DFT results

Within DFT (LDA), Mo at the Σ5 (310)[001] symmetric tilt grain boundary in fcc Cu (taking the place of copper atoms, 1.24 solute atoms per square nanometre) (remark: the functionals differ on the solute's moment) is found to have a m_Mo, magnetic moment of the Mo solute of 0.00 Bohr magnetons.